Simulation summary

## CdHgTe2 in Pmc21, +3.6% uniaxial strain along [100]
DFT-r2SCAN results
a: 4.810 Å
b lattice parameter: 7.878 Å
length of lattice vector c: 7.557 Å
density ρ: 6.590 g/cm3
average distance from each atom to its closest neighbor: 2.838 Å
shortest Cd–neighbor distance in the first coordination shell: 2.838 Å

## NbVO5 in Cm, No. 8, -1.6% biaxial strain in the (001) plane
DFT-PBEsol results
a: 12.10 Å
b lattice parameter: 3.642 Å
length of lattice vector c: 4.049 Å
density ρ: 4.166 g/cm3
average distance from each atom to its closest neighbor: 1.758 Å
shortest Nb–neighbor distance in the first coordination shell: 1.771 Å

## La3YO6 in P3m1
DFT-PBE results
a: 3.882 Å
length of lattice vector c: 12.23 Å
density ρ: 6.257 g/cm3
average distance from each atom to its closest neighbor: 2.385 Å
shortest La–neighbor distance in the first coordination shell: 2.328 Å
maximum first-shell La–neighbour separation r_max: 2.681 Å

## VAl in P4/mmm, No. 123
DFT-PBE results
a: 2.667 Å
length of lattice vector c: 4.017 Å
density ρ: 4.526 g/cm3
average distance from each atom to its closest neighbor: 2.667 Å